First-principles data

Gd,Ti-codoped t-Hf0.5Zr0.5O2 (P42/nmc) with 12.5% Gd and 6.25% Ti on the cation sublattice and 3.12% of O sites vacant for charge compensation, stress-free, one quasi-random Hf13Zr13Gd4Ti2O62 cell by r²SCAN+rVV10 (remark: this method missed its lab check; the tetragonal cell is distorted, and is tetragonal only on average) => tr(ε^S)/3 (static, relative) 33.2, ε_min^S (static, smallest principal value) 21.7, intermediate principal value of the clamped static dielectric tensor 38.1, largest principal static relative permittivity ε^S 39.8
one Ir adatom on Ir(111) with substitutional Si at x = 0.25 in the first atomic layer by r²SCAN+rVV10 (remark: the program warned about an electronic state; the added element's arrangement is assumed) => ΔE for adatom–surface atom exchange -1.223 eV
Si0.5Ge0.5(100)-2×1 with one H per dimer atom, post-replacement of 4.9 H/nm² with Cl, 1.23 nm² cell by r²SCAN+rVV10 (remark: from a provisional projection; one random arrangement of the alloy) => mean ICOHP before surface modification of the Si–Ge and Si–Si backbonds that stay unbroken (surface Si that binds 1 of the added Cl atoms) -5.32 eV, average ICOHP per intact back bond to Ge or Si on the modified surface, for surface Si coordinated by 1 added Cl -5.27 eV
O-deficient monoclinic HfO2 (P21/c) with 3.12% of O sites vacant and uncompensated, clamped to the polar phase's (111) plane at 0% biaxial strain, in its own lowest orientation, Hf32O62 cell by r²SCAN+rVV10 (remark: the monoclinic phase is strongly distorted) => average transverse effective charge Z*_T of Hf 5.11 e, average transverse effective charge Z*_T of O -2.64 e
non-crystalline InGaZnO4 formed by cooling at 3 kelvin per picosecond, Zn atom (bonded to 4 O; 3.53 Å from the defect) at interstitial H (charge +1; as a hydroxyl; nearest metals In at 2.6 Å, Zn at 2.6 Å, In at 2.6 Å, Ga at 2.7 Å and Zn at 2.9 Å) by LAK on r²SCAN geometries (remark: such values missed their lab check; a learned potential made the glass; includes a lasting rearrangement of the glass) => nuclear quadrupole coupling constant C_Q of ⁶⁷Zn 13.8 MHz
amorphous In-Zn-O with In:Zn = 1:1, O atom (bonded to 3 In and 1 Zn; 3.32 Å from the defect) at an O vacancy holding one H (charge +1; as H on metal; the missing O was bonded to 1 In and 3 Zn; nearest metals Zn at 1.9 Å, Zn at 2.0 Å, Zn at 2.2 Å, In at 2.4 Å and Zn at 3.0 Å) by r²SCAN (remark: such values missed their lab check; a learned potential made the glass) => NQCC C_Q for ¹⁷O -1.98 MHz, η (EFG) 0.81
two-atom system of uncharged Be and Zn in free space, lowest electronic state found, relative to the separate atoms by scalar-relativistic Hartree-Fock (remark: not checked against measurements) => potential energy of interaction with the atoms 0.35 Å apart 680.7 eV, potential energy of interaction with the atoms 0.4 Å apart 491.6 eV, potential energy of interaction with the atoms 0.45 Å apart 365.2 eV, potential energy of interaction with the atoms 0.5 Å apart 274.7 eV, potential energy of interaction with the atoms 0.6 Å apart 156.8 eV, potential energy of interaction with the atoms 0.7 Å apart 91.57 eV
gas-phase reaction ZnH(OMe) → Zn + MeOH by transition-state theory on ωB97M(2)//PBE0-D3(BJ) (remark: not checked against measurements) => log10 of the high-pressure-limit rate constant in s⁻¹ at 200 °C -15.6, log10 of the high-pressure-limit rate constant in s⁻¹ at 300 °C -10.5, log10 of the high-pressure-limit rate constant in s⁻¹ at 400 °C -6.8
amorphous SiO2 layer on beta-Ga2O3(001), Si atom (bonded to 4 O at 1.59 to 1.65 Å; 5.0 Å into the amorphous SiO2 from the interface) in a stack by HSE (remark: one small model of the interface) => ground-state intrinsic atomic orbital (IAO) charge on the silicon atom 1.84 e
V_O in an W(110)/m-HfO2(010)/W(110) stack, 4.2 Å from the electrode's outer plane at interface 1, in the monoclinic HfO2, at a site bonded to 3 Hf, 9.4×10¹³ per cm² by LAK (remark: one site in one model) => ΔN_Bader of the electrode due to the defect (positive for electrons gained) 0.00
sapphire (Al2O3), substitutional As on the Al site (As_Al), charge +1, spin 1/2, about C3 symmetry by PBEsol on HSE06 geometries (remark: this charge is never the stable one) => sum of Al atomic spin populations 0.02 electrons, sum of As atomic spin populations 0.28 electrons, sum of O atomic spin populations 0.70 electrons
a C vacancy near the interface of SiO2 on the polar faces of 4H-SiC, 1.3 Å into the 4H-SiC from interface 1, the Si face, (0001), of 4H-SiC against SiO2, at a site bonded to 4 Si by TASK (remark: one site in one model; a metastable level in HSE06; the same calculation in HSE06 missed its lab check) => thermodynamic transition level ε(-1/-2) relative to the 4H-SiC valence band maximum 2.44 eV
reactant complex of the gas-phase reaction Al(CH3CH(CH3)O)(CH3)2 + Si(OH)(OSiH3)3 → Al(CH3)2(OH) + Si(OSiH3)3(OCH(CH3)2), singlet; second reactant: a molecular model of a lone silanol; surface modeled: silica by PBE0-D3(BJ)//ωB97X-D3(BJ) (remark: not checked against measurements) => ΔH(298 K) relative to separated reactants -93.5 kJ/mol
molybdenum (321) surface with adsorbed NH2, 1.11 nm² cell by r²SCAN+rVV10//rev-vdW-DF2 => adlayer formation energy per adsorbate at 12.6/nm², with gaseous NH3 and H2 as reference states -1.00 eV, adlayer formation energy per adsorbate at 16.2/nm², with gaseous NH3 and H2 as reference states -0.66 eV
a-Si3N4 surface model with NH2 and NH terminations (areal densities of 4.3 and 4.3 nm⁻², respectively), band of the N-H stretch of hydrogen-bonded NH bonded to two Si (2 modes per cell), 1.2 nm² cell by GGA-PBEsol (remark: not checked against measurements; one small patch, and a learned potential made the glass; rough, from few k-points) => in-plane IR intensity per cell (x + y) 1300 km/mol
hydrolytic cleavage of the titanium–oxygen bond of the TiO2 model compound TiF3-OTi(OH)3 by H3O⁺ in aqueous acid, 3 further explicit waters, etchant at 1 mol/L, hydrolysis by B3LYP-D4/C-PCM (remark: this method missed its lab check; probably too high, as the hydronium must stay beside the bond; the metal has fewer neighbors than in many solids, so may react far more easily than its film; the metal may hold too few waters; ωB97M-V's barriers on metals are below measured ones; forms with a further bridge, which can be much lower, were left out) => rise in G at 25 °C evaluated between the same two points as the ωB97M-V barrier 51.7 kJ/mol
Co(CO)3(NO) adsorbed on Ru(0001), with a quarter layer of O in hcp hollows (2×2), coverage 0.99 per nm², intact by rev-vdW-DF2 => shortest bond from adsorbate Co to surface Ru 2.62 angstrom
tetragonal NTi2 (#136), vacancy-mediated Sn diffusion, on Ti's site, paired with a vacancy of Ti by r²SCAN (remark: not checked against measurements; activation energies built on it missed their lab check) => migration energy along [001] 2.58 eV, upper bound on the 3D migration barrier 3.06 eV, peak energy of the highest impurity–vacancy exchange step, measured from the most strongly bound impurity–vacancy pair 2.56 eV
O vacancy in the vicinity of the a-In3GaZn2O8/a-Al2O3 interface, 2.1 Å into the amorphous Al2O3 from interface 2, at a site bonded to 2 Al by TASK (remark: one site in one model; shallow levels aren't counted; a lower structure may be missing) => thermodynamically stable charge state for all Fermi levels in the gap of amorphous In3GaZn2O8 2 e
Ca adatom on a free-standing 1H-WSe2 monolayer with a V_Se2 column vacancy (top and bottom Se of the same column missing) by RPBE on r²SCAN+rVV10 geometries (remark: not checked against measurements) => penetration barrier through the sheet from the landing site 4.74 eV
initially unpassivated nickel (111) surface with hydrogen adsorbed to an areal density of 6.4 atoms/nm², 0.62 nm² cell by r²SCAN+rVV10 => broken back-bond count per simulation cell 0.0
clean NiAl(110) slab, surface Al atom (bonded to 6 Ni and 3 Al, and to 2 O of the adsorbate; 0.1 Å above the adsorbate-free surface's top heavy atom) beside reacted H2O2 (split into 2 × OH (on Al and Ni)), coverage 1.08 per nm² by r²SCAN ΔSCF on r²SCAN+rVV10 geometries (remark: its lab check passed, but had no case like this; its calibration, in a metal, may not carry over; other products may be lower) => Al 2p3/2 binding energy (referenced to the Fermi level, calibrated to one measured line) 73.64 eV
gaseous AlF2(NH2)⁻, doublet, anion of: amidodifluoroaluminium by ωB97X-D3(BJ) => distance between the central Al atom and a coordinating F atom 1.709 angstrom, Al-N internuclear distance 1.847 angstrom, F–Al–F angle 111 °, F–Al–N interatomic angle 109 °
bilayer of MoSSe (S-Mo-Se from the bottom) on WSe2 with its upper layer shifted 1/6 of the cell's long diagonal from AbA AcA stacking, sites lettered from the bottom, anions in capitals, strained to a common lattice, AbA BaB is at 1/3 by r²SCAN+rVV10 (remark: not checked against measurements) => energy relative to AbA BaB stacking 46.10 meV per unit cell, interlayer spacing d (between the facing atomic planes) 3.508 angstrom, ΔV (top vacuum − bottom vacuum) 647.2 mV